When an extra K atom in amorphous Ta36Si14N50 (relaxed from the largest voids, mean over sites) is calculated with PBEsol on r2SCAN geometries (remark: not checked against measurements; a learned potential made the glass; the glass settled further at some sites; an estimate, as the glass settled further at some sites), the solution energy referenced to bulk K is 0.99 eV.
We ran r2SCAN on a Be–C defect pair (Be_Al–C_N) in wurtzite AlN (charge +4, C1 symmetry, local vibrational mode: the highest of 3, mainly a stretch of N-C) and found that its harmonic frequency is 1190 1/cm, its harmonic frequency calculated in the 72-atom host supercell with one k-point is 1178 1/cm, its harmonic vibrational wavenumber after ¹²C → ¹³C isotopic substitution of the defect's C is 1165 1/cm and its harmonic LVM frequency for ¹⁵N instead of ¹⁴N at one nitrogen located 1.37 Å from the defect carbon is 1176 1/cm.
When aqueous Ga-P scission with H3PO4 as the etching species (Ga(OH)2(H2O)-PH2 cluster for GaP) (no further explicit waters, etchant at 1 mol/L, a path on which the metal first binds the new group) is calculated with r2SCAN-D4/SMD//B3LYP-D4 (remark: this method missed its lab check; the change with temperature is unreliable; the metal has fewer neighbors than in many solids, so may react far more easily than its film; the metal may hold too few waters; ωB97M-V's barriers on metals are below measured ones), the per-bond log10 TST rate (rate in s⁻¹) for 1 M etchant at T = 80 °C is 6.3 and the per-bond log10 TST rate (rate in s⁻¹) for 1 M etchant at T = 160 °C is 7.5.
We ran r2SCAN+rVV10 on rescaled r2SCAN geometries on P diffusing interstitially in IrSi [No. 62] (at rest P takes a site of Si and pushes that atom out) (remark: not checked against measurements; the lowest interstitial has a host atom off its site, which may take a high barrier to reach; in the undisturbed crystal it would dissolve less, bind to vacancies more strongly and perhaps move faster; one hop wasn't confirmed by a DFT saddle, so a barrier may be higher) and found that its activation energy for migration in the (001) plane neglecting zero-point energy is 1.68 eV and its diffusion barrier in the (001) plane with r2SCAN zero-point correction is 1.67 eV.
When N on O's site in ZrSiO4 [I41/amd] (charge +2, spin 1/2, about C1 symmetry, nucleus: Si with 3 O at 1.59 to 1.60 Å and 1 N at 1.83 Å, 1.83 Å from the atom with the most spin) is calculated with DD-PBE0 on HSE06 geometries (remark: a lower, rearranged state exists; the isotropic part lacks core polarization), the ²⁹Si isotropic hyperfine coupling constant is 22.4 MHz and the anisotropic ²⁹Si hyperfine constant b (A∥ = a + 2b) is 0.12 MHz.
We ran r2SCAN on an O atom (bonded to 3 Ga; 3.46 Å from the defect) at interstitial H (charge +1; as a hydroxyl; nearest metals Ga at 2.3 Å, Ga at 2.4 Å, Ga at 2.4 Å, Ga at 2.5 Å and Ga at 2.9 Å) in amorphous form of Ga2O3 (remark: such values missed their lab check; a learned potential made the glass) and found that its ¹⁷O QCC (C_Q) is 6.92 MHz and its η (EFG) is 0.15.
When the intermediate in the aqueous cleavage of the Sc-N bond of ScF2(H2O)-NHSc(OH)2(H2O) (a cluster model of ScN) by H2O2 (keeping its O-O bond) (3 further explicit waters, etchant at 1 mol/L, a path on which the metal first binds the new group; at this point: with the bond whole and a new group other than water on the metal) is calculated with ωB97M-V/SMD//B3LYP-D4, the WBI of the Sc–N bond to the leaving group is 0.47, the charge of the central Sc in Knizia's intrinsic atomic orbital scheme is 1.42 e and the IAO charge on the leaving N is -0.99 e.
We ran r2SCAN on HSE06 geometries on an Al–C defect pair (Al_B–C_B) in h-BN [No. 194] (at the measured lattice, charge 0, spin 1/2, about C1 symmetry, nucleus: N with 1 C at 1.43 Å and 2 B at 1.45 to 1.49 Å, 1.43 Å from the atom with the most spin) (remark: in a test radical the isotropic part was over 25% off the all-electron value) and found that its ¹⁴N Fermi contact hyperfine constant is -3.05 MHz and its axial part b of the ¹⁴N hyperfine interaction (A∥ = a_iso + 2b) is 0.99 MHz.
When a Zn atom (bonded to 4 O; 2.96 Å from the defect) at an O vacancy with one H 2.8 Å away (charge -1; as H on metal; the missing O was bonded to 1 In, 1 Ga and 2 Zn; the metals nearest to the vacant site are Ga at 1.5 Å, In at 1.8 Å, Zn at 2.7 Å, Zn at 2.9 Å and Zn at 3.0 Å) in amorphous multicomponent oxide with In, Ga and Zn cations in a mole ratio of 3:1:2 is calculated with r2SCAN (remark: not checked against measurements; a learned potential made the glass; it may ionize in a larger cell; metals trap two of the electrons, and in HSE06 such forms are almost never as stable as charge +1; without the cell's charged background, about 0.2 eV higher per unit of positive charge; with the core hole its sign may differ), the Zn 1s binding energy shift in the initial-state approximation, relative to the Zn mean in the pristine film is 0.05 eV and the initial-state Zn 1s core-level binding energy shift relative to the same atom in the defect-free structure is 0.25 eV.
When interstitial molecular O2 in low-density amorphous InGaZnO4 (ρ = 4.75 g/cm³) (at a site beside a void where it rests at charge 0 as a triplet O2 molecule, with O bonded to Zn at 2.42 Å, and O bonded to no metal, Fermi level at the conduction band minimum, against O2 gas) is calculated with HISS (remark: a learned potential made the glass; not checked against measurements, and a related check on crystals missed; without dispersion; one site in one model), the energy of formation for charge state 0 is -0.03 eV, the energy of formation for charge state -1 is -0.87 eV and the energy of formation for charge state -2 is -1.42 eV.
When the RuH2(PF3)4/SiH4 thermal ALD process for RuSi on Ru/Si-terminated RuSi(110) (CsCl structure) (doses: 10 Pa for 2 s then 100 Pa for 10 s, with 5 s purges) is calculated with a mean-field microkinetic model on r2SCAN+rVV10//rev-vdW-DF2 (worse than guessing on published processes) (remark: this model missed its lab check; growth from the precursor alone may be false; unlimited, CVD-like growth from an endless supply of gas, off the film's composition; not yet steady), the net Ru growth per cycle at 300 °C is 1.3 atoms/nm² and the net Si growth per cycle at 300 °C is 1.9 atoms/nm².
We ran optB88-vdW//rev-vdW-DF2 on the reaction HCOOH* → CHOH* + O* on Ru(0001) precovered with 2.9 PF3 per nm² (1.02 nm² cell) (remark: the same calculation in rev-vdW-DF2 missed its lab check on clean surfaces' barriers) and found that its E_a from the adsorbed reactant is 0.82 eV and its transition-state destabilisation relative to the clean surface, both energies referenced to the gas (positive = less stable) is 0.04 eV.
We ran r2SCAN-D4//ωB97X-D3(BJ) on the gas-phase ion-pair formation e⁻ + TaCl4(NMe2) → TaCl4⁻ + NMe2⁺ (rearranged) + e⁻ (remark: not checked against measurements; a ground state's spin is unsure) and found that its thermodynamic threshold energy at 0 K is 7.43 eV.
When gaseous Sn(CH3)2(OH)2 is calculated with ωB97X-D3(BJ), the total dipole moment is 1.39 D.
We ran HSE06 on r2SCAN geometries on an O atom (bonded to 2 In and 2 Zn; 3.61 Å from the defect) at an O vacancy with one H 2.0 Å away (charge -1; as H on metal; the missing O was bonded to 1 In and 3 Zn; the metals nearest to the vacant site are In at 1.6 Å, Zn at 1.9 Å, Zn at 2.1 Å, Zn at 2.6 Å and Zn at 3.3 Å) in amorphous indium-zinc oxide (1:1 In:Zn) (remark: such values missed their lab check; a learned potential made the glass; it may ionize in a larger cell; metals trap two of the electrons, and in HSE06 such forms are almost never as stable as charge +1) and found that its ¹⁷O QCC (C_Q) is 3.83 MHz.
When an O vacancy holding one H in amorphous In-Ga-Zn oxide (In:Ga:Zn = 3:2:1) (mean over sites) is calculated with r2SCAN + transition-state theory (remark: a learned potential made the glass; not checked against measurements; in r2SCAN it would probably ionise first at some sites), the common logarithm of the jump frequency in s⁻¹, lowest-barrier step from H on a metal to a hydroxyl group, charge +1, 100 °C is -1.4, the common logarithm of the jump frequency in s⁻¹, lowest-barrier step from H on a metal to a hydroxyl group, charge +1, 250 °C is 2.7 and the common logarithm of the jump frequency in s⁻¹, lowest-barrier step from H on a metal to a hydroxyl group, charge +1, 400 °C is 5.1.